compound & space group & measured & functional & result \\
\hline
InCu3 & I4/mmm & - & r2SCAN & Cu 3d PDOS per atom integrated over occupied states 9.8; barycentre of the filled part of the Cu 3d band referenced to the Fermi energy -3.25 eV; In 5s PDOS per atom integrated over occupied states 1.3; barycentre of the filled part of the In 5s band referenced to the Fermi energy -6.60 eV; In 5p PDOS per atom integrated over occupied states 2.8; barycentre of the filled part of the In 5p band referenced to the Fermi energy -3.78 eV \\
C16H12N2O5 & P-1 & - & r²SCAN+rVV10 & minimum hydrogen–oxygen bond distance d_min 0.98 Å; minimum hydrogen–nitrogen bond distance d_min 1.03 Å; minimum carbon–hydrogen bond distance d_min 1.08 Å; minimum carbon–oxygen bond distance d_min 1.22 Å; minimum oxygen–nitrogen bond distance d_min 1.22 Å; distance between nearest carbon atoms 1.38 Å \\
AgPS4 & P-1 & - & r²SCAN+rVV10 & hole effective mass at 6° from [1−11] 1.3 m_e; hole effective mass at 3° from [011] 1.7 m_e; hole band mass in a direction inclined at 25° to [100] 2.4 m_e \\
Y4BiAsTe2 & P2/m & - & r²SCAN+rVV10 & barycentre of the filled part of the Te 5p band referenced to the Fermi energy -4.27 eV \\
C8H5BrO3 & P2_1/c & - & r²SCAN+rVV10 & splitting of the top two valence bands 0.00 eV \\
C9H16O5 & P2_1 & - & HSE06 & calculated smallest direct gap 7.27 eV; calculated energy gap including spin-orbit interaction 7.27 eV \\
Al5Co4Fe & P4/mmm & - & r2SCAN & minimum cobalt–aluminum bond distance d_min 2.45 Å; minimum iron–aluminum bond distance d_min 2.56 Å \\
Bi2RaF8 & C2/m & - & HSE06 & calculated VBM–CBM gap 5.68 eV \\
monostrontium ruthenate & C2/m & SrRuO3 (orthorhombic): saturation moment per atom = 0.28 μB (low temperature) & r2SCAN & net magnetization 0.00 μ_B/atom \\
C7H7N3O2S & P-1 & - & r²SCAN+rVV10 & N 2p PDOS per atom integrated over occupied states 3.2; N 2p-band center vs. VBM (occupied states) -6.40 eV; S 3p PDOS per atom integrated over occupied states 4.4; S 3p-band center vs. VBM (occupied states) -1.08 eV \\
Zn2CuZr & Cmcm & - & r2SCAN & stiffness coefficient c11 205 GPa; stiffness coefficient c12 71.2 GPa; stiffness coefficient c13 113 GPa; stiffness coefficient c22 220 GPa; stiffness coefficient c23 86.8 GPa; stiffness coefficient c33 168 GPa \\
C12H14CoF2N2O8 & C2/m & - & r²SCAN+rVV10 & stiffness coefficient c44 3.4 GPa; stiffness coefficient c55 31.0 GPa; stiffness coefficient c66 2.4 GPa; stiffness coefficient c15 6.8 GPa; stiffness coefficient c25 -0.3 GPa; stiffness coefficient c35 10.2 GPa \\